Simulation summary

## Li2GeMoN4 (space group I-4, tetragonal), +1% biaxial strain in the (001) plane
DFT-r2SCAN results
ΔE vs. the undeformed cell: 0.763 meV/atom
direction-averaged in-plane stress σ_ip (positive for tension): 1.019 GPa

## chalcopyrite AgInS2 (space group I-42d), -3% biaxial strain in the (001) plane
GAM results
ΔE vs. the undeformed cell: 6.926 meV/atom
direction-averaged in-plane stress σ_ip (positive for tension): -1.370 GPa

## LaBN2 (space group R-3m, rhombohedral), -0.75% biaxial strain in the (10-10) plane
DFT-r2SCAN results
ΔE vs. the undeformed cell: 1.300 meV/atom
direction-averaged in-plane stress σ_ip (positive for tension): -1.468 GPa

## delafossite ScCuO2 (space group R-3m, rhombohedral), +1.5% biaxial strain in the (11-20) plane, other dimensions held
DFT-r2SCAN results
ΔE vs. the undeformed cell: 7.132 meV/atom
direction-averaged in-plane stress σ_ip (positive for tension): 5.793 GPa

## Cu3Sc3SiSe8 (space group P-4), -2.4% biaxial strain in the (001) plane
PET-OMAD-S (machine-learned potential) results
ΔE vs. the undeformed cell: 1.967 meV/atom
direction-averaged in-plane stress σ_ip (positive for tension): -0.507 GPa

## In3Ga2P4Sb (space group Cm, monoclinic), +2.25% shear strain between [100] and [010]
MACE-MPA-0 (machine-learned potential) results
ΔE vs. the undeformed cell: 0.973 meV/atom
shear stress component: 0.534 GPa

## InSbSSe2 (space group P3m1, trigonal), +4.5% shear strain between [11-20] and [1-100]
rVV10 results
ΔE vs. the undeformed cell: 2.179 meV/atom
shear stress component: 0.539 GPa

## B1 cadmium oxide, +1.2% biaxial strain in the (001) plane
HISS results
ΔE vs. the undeformed cell: 2.330 meV/atom
direction-averaged in-plane stress σ_ip (positive for tension): 2.350 GPa

## Ge3Si5 (space group R3m), +1.6% uniaxial strain along [0001]
GFN1-xTB (tight binding) results
ΔE vs. the undeformed cell: 2.304 meV/atom
applied uniaxial stress (σ > 0 for tension): 2.017 GPa

## HfAuAl (space group F-43m, cubic), +1% biaxial strain in the (001) plane, other dimensions held
PET-OMAD-S (machine-learned potential) results
ΔE vs. the undeformed cell: 3.854 meV/atom
direction-averaged in-plane stress σ_ip (positive for tension): 3.030 GPa

## TiTaCr4 (space group F-43m, cubic), +2% biaxial strain in the (110) plane, other dimensions held
MACE-MPA-0 (machine-learned potential) results
ΔE vs. the undeformed cell: 14.11 meV/atom
direction-averaged in-plane stress σ_ip (positive for tension): 7.917 GPa

## rock-salt tin selenide (space group Fm-3m, cubic), -3% uniaxial strain along [111]
PET-OMat-S (machine-learned potential) results
ΔE vs. the undeformed cell: 2.471 meV/atom
applied uniaxial stress (σ > 0 for tension): -0.925 GPa

## Ba2La4SO7 (space group R3m, rhombohedral), +4.5% biaxial strain in the (0001) plane, other dimensions held
DFT-PBEsol results
ΔE vs. the undeformed cell: 46.08 meV/atom
direction-averaged in-plane stress σ_ip (positive for tension): 7.034 GPa

## In2GaAlN4 (space group P-42m, tetragonal), -3% biaxial strain in the (001) plane
MS-B86bl results
ΔE vs. the undeformed cell: 16.33 meV/atom
direction-averaged in-plane stress σ_ip (positive for tension): -6.611 GPa

## AlBP2 (space group R3m, rhombohedral), +2% uniaxial strain along [0001], other dimensions held
DFT-r2SCAN results
ΔE vs. the undeformed cell: 5.538 meV/atom
applied uniaxial stress (σ > 0 for tension): 5.573 GPa

## MgZn3O4 (space group P3m1), +2.25% uniaxial strain along [0001]
DFT-r2SCAN results
ΔE vs. the undeformed cell: 2.520 meV/atom
applied uniaxial stress (σ > 0 for tension): 3.369 GPa

## Cs2ZnF5 (space group P4/mmm, tetragonal), +2% biaxial strain in the (001) plane
DFT-HSE06 results
ΔE vs. the undeformed cell: 1.873 meV/atom
direction-averaged in-plane stress σ_ip (positive for tension): 0.608 GPa

## tetragonal SrHfO3 (space group I4/mcm), -1.5% biaxial strain in the (110) plane
DFT-PBEsol results
ΔE vs. the undeformed cell: 7.779 meV/atom
direction-averaged in-plane stress σ_ip (positive for tension): -6.315 GPa

## ordered InAs0.8Sb0.2 (space group I-4, tetragonal), +2.4% shear strain between [001] and [110]
DFT-PBEsol results
ΔE vs. the undeformed cell: 1.677 meV/atom
shear stress component: 0.780 GPa

## SrCu2SiS4 (space group I-42m, tetragonal), +2.4% biaxial strain in the (001) plane
DFT-r2SCAN results
ΔE vs. the undeformed cell: 5.876 meV/atom
direction-averaged in-plane stress σ_ip (positive for tension): 2.066 GPa

## ZnGa2SeSTe2 (space group P1, triclinic), -3% biaxial strain in the (100) plane
DFT-r2SCAN results
ΔE vs. the undeformed cell: 12.23 meV/atom
direction-averaged in-plane stress σ_ip (positive for tension): -2.522 GPa

## ordered BaS0.2Se0.8 (space group Immm, orthorhombic), +2.4% uniaxial strain along [010], other dimensions held
DFT-r2SCAN results
ΔE vs. the undeformed cell: 5.221 meV/atom
applied uniaxial stress (σ > 0 for tension): 1.838 GPa

## magnesium cyanamide (MgCN2) (space group R-3m, rhombohedral), -2% uniaxial strain along [11-20]
DFT (LDA) results
ΔE vs. the undeformed cell: 1.263 meV/atom
applied uniaxial stress (σ > 0 for tension): -2.716 GPa

## Ti4PtLi (space group P4/mmm, tetragonal), -2.4% biaxial strain in the (110) plane, other dimensions held
PET-OMat-S (machine-learned potential) results
ΔE vs. the undeformed cell: 9.718 meV/atom
direction-averaged in-plane stress σ_ip (positive for tension): -3.959 GPa

## strontium metavanadate (SrV2O6) (space group C2/m, monoclinic), +1.6% biaxial strain in the (010) plane
DFT-r2SCAN results
ΔE vs. the undeformed cell: 1.633 meV/atom
direction-averaged in-plane stress σ_ip (positive for tension): 1.166 GPa

## wurtzite cadmium sulfide (space group P63mc, hexagonal), +1.5% uniaxial strain along [1-100]
PET-OMat-S (machine-learned potential) results
ΔE vs. the undeformed cell: 0.914 meV/atom
applied uniaxial stress (σ > 0 for tension): 0.748 GPa

## Co2FeSi (space group Fm-3m), -1.2% uniaxial strain along [001]
MACE-MPA-0 (machine-learned potential) results
ΔE vs. the undeformed cell: 0.498 meV/atom
applied uniaxial stress (σ > 0 for tension): -1.254 GPa

## Hf2SnS2Se4 (space group P3m1, trigonal), -1.5% biaxial strain in the (0001) plane
rVV10 results
ΔE vs. the undeformed cell: 4.899 meV/atom
direction-averaged in-plane stress σ_ip (positive for tension): -2.131 GPa

## InAl4P3As2 (space group Imm2), -3.6% biaxial strain in the (001) plane
GFN1-xTB (tight binding) results
ΔE vs. the undeformed cell: 17.42 meV/atom
direction-averaged in-plane stress σ_ip (positive for tension): -3.657 GPa

## WSnO4 (space group Pnna), +2.25% biaxial strain in the (100) plane
DFT-r2SCAN results
ΔE vs. the undeformed cell: 7.755 meV/atom
direction-averaged in-plane stress σ_ip (positive for tension): 3.917 GPa

## ordered Cd0.25Zn0.75O (space group P-4m2, tetragonal), +0.5% uniaxial strain along [001]
MACE-MPA-0 (machine-learned potential) results
ΔE vs. the undeformed cell: 0.053 meV/atom
applied uniaxial stress (σ > 0 for tension): 0.260 GPa

## potassium calcium bromide (KCaBr3) (space group Cmcm, orthorhombic), -2.25% biaxial strain in the (001) plane
DFT-r2SCAN results
ΔE vs. the undeformed cell: 4.214 meV/atom
direction-averaged in-plane stress σ_ip (positive for tension): -0.965 GPa